Computed values

PBE+U gives K₃V₃O₈ [P3̄m1] a maximum spin magnetic moment on a single atom of 1.830 μ_B.